With r2SCAN+rVV10 on r2SCAN geometries, we obtain for cleavage through a sheet of Sc on Rh sites in the (111) plane of Rh (Fm-3m) (4.0 Sc per nm² or 1 per 4 primitive cells of the plane, neutral cell, cut between atomic planes 2.19 Å apart) (remark: not checked against measurements; r2SCAN probably overstates the clean faces' magnetism) a W$_{sep}$(with Sc) − W$_{sep}$(pure) per Sc atom for rigid cleavage of -0.18 eV, a rigid-block cohesive strength estimated at the separation of maximum traction in r2SCAN of 34.6 GPa and a relative shift of the maximum traction from the pure-crystal value, estimated at the opening of maximum traction in r2SCAN of -6.7 %.